{"formula": "monoclinic WMoSiGe₃", "sg": "Cm", "xc": "DFT-PBEsol", "minimum optical phonon frequency ω_min at the Γ point (imaginary modes negative) [cm⁻¹]": 125.7}
{"formula": "Ca4AlSn3", "sg": "I4/mcm", "xc": "PET-OMat-S (machine-learned potential)", "minimum optical phonon frequency ω_min at the Γ point (imaginary modes negative) [cm⁻¹]": 72.39}
{"formula": "rhombohedral NbV₂C₂", "sg": "R3̄m", "xc": "DFT-PBEsol", "minimum optical phonon frequency ω_min at the Γ point (imaginary modes negative) [cm⁻¹]": 171.9}
{"formula": "orthorhombic MgCdHgS₃", "sg": "Imm2", "xc": "PET-OMat-S (machine-learned potential)", "minimum optical phonon frequency ω_min at the Γ point (imaginary modes negative) [cm⁻¹]": 35.14}
{"formula": "Sb2Te5", "sg": "C2/m", "xc": "MACE-MPA-0+D3(BJ) (machine-learned potential)", "remark": "doubtful: it relaxed to a cell whose proportions differ from the given one's by over 8%", "minimum optical phonon frequency ω_min at the Γ point (imaginary modes negative) [cm⁻¹]": 11.15}
{"formula": "trigonal Sr₂Ag₆In", "sg": "P3̄m1", "xc": "PET-OMAD-S (machine-learned potential)", "minimum optical phonon frequency ω_min at the Γ point (imaginary modes negative) [cm⁻¹]": 62.44}
{"formula": "Co3NiCu2", "sg": "P-6m2", "xc": "PET-OMat-S (machine-learned potential)", "minimum optical phonon frequency ω_min at the Γ point (imaginary modes negative) [cm⁻¹]": 61.20}
{"formula": "tetragonal TaPd₅Zn₄", "sg": "P4/mmm", "xc": "DFT-PBEsol", "minimum optical phonon frequency ω_min at the Γ point (imaginary modes negative) [cm⁻¹]": 50.71}
{"formula": "tetragonal Rb₄IrO₄", "sg": "I4/m", "xc": "DFT-PBEsol", "remark": "not the ground state", "minimum optical phonon frequency ω_min at the Γ point (imaginary modes negative) [cm⁻¹]": 72.65}
{"formula": "orthorhombic Pd₆NiIn₅", "sg": "Immm", "xc": "PET-OMat-S (machine-learned potential)", "minimum optical phonon frequency ω_min at the Γ point (imaginary modes negative) [cm⁻¹]": 56.44}
{"formula": "rhombohedral Ta₆Nb", "sg": "R3̄", "xc": "DFT-PBEsol", "minimum optical phonon frequency ω_min at the Γ point (imaginary modes negative) [cm⁻¹]": 85.66}
{"formula": "hexagonal Co₅Cu", "sg": "P6̄m2", "xc": "MEAM (force field)", "minimum optical phonon frequency ω_min at the Γ point (imaginary modes negative) [cm⁻¹]": 68.84}
{"formula": "tetragonal ScTiCo₂", "sg": "P4/mmm", "xc": "DFT-PBEsol", "minimum optical phonon frequency ω_min at the Γ point (imaginary modes negative) [cm⁻¹]": 147.5}
{"formula": "monoclinic Hf₂CuGe", "sg": "P2₁/m", "xc": "PET-OMat-S (machine-learned potential)", "minimum optical phonon frequency ω_min at the Γ point (imaginary modes negative) [cm⁻¹]": 78.92}
{"formula": "tetragonal Ag₄TeO₅", "sg": "I4/m", "xc": "SevenNet-0 (machine-learned potential)", "minimum optical phonon frequency ω_min at the Γ point (imaginary modes negative) [cm⁻¹]": 57.76}
{"formula": "monoclinic ScAu₅", "sg": "C2/m", "xc": "PET-MAD-S 1.6 (machine-learned potential)", "minimum optical phonon frequency ω_min at the Γ point (imaginary modes negative) [cm⁻¹]": 57.29}
{"formula": "tetragonal YPd₇Si₂", "sg": "I4/mmm", "xc": "SevenNet-l3i5 (machine-learned potential)", "minimum optical phonon frequency ω_min at the Γ point (imaginary modes negative) [cm⁻¹]": 64.53}
{"formula": "Ca2RuZn6", "sg": "P-3m1", "xc": "PET-OMAD-S (machine-learned potential)", "minimum optical phonon frequency ω_min at the Γ point (imaginary modes negative) [cm⁻¹]": 85.80}
{"formula": "K2SbBr5", "sg": "C2", "xc": "DFT-PBEsol", "minimum optical phonon frequency ω_min at the Γ point (imaginary modes negative) [cm⁻¹]": 11.24}
{"formula": "orthorhombic KNaPdSe₂", "sg": "Cmc2₁", "xc": "DFT-PBEsol", "minimum optical phonon frequency ω_min at the Γ point (imaginary modes negative) [cm⁻¹]": 37.33}
{"formula": "tetragonal Fr₂AsOF₅", "sg": "I4mm", "xc": "DFT-PBEsol", "minimum optical phonon frequency ω_min at the Γ point (imaginary modes negative) [cm⁻¹]": 42.57}
{"formula": "Ta5Mn4Fe", "sg": "P4/mmm", "xc": "DFT (r2SCAN)", "minimum optical phonon frequency ω_min at the Γ point (imaginary modes negative) [cm⁻¹]": 56.28}
{"formula": "rhombohedral V₃Cr₂Al₂", "sg": "R3̄m", "xc": "MACE-MPA-0 (machine-learned potential)", "minimum optical phonon frequency ω_min at the Γ point (imaginary modes negative) [cm⁻¹]": 161.2}
{"formula": "monoclinic Pd₂Au₈Al", "sg": "C2/m", "xc": "EAM (force field)", "minimum optical phonon frequency ω_min at the Γ point (imaginary modes negative) [cm⁻¹]": 54.89}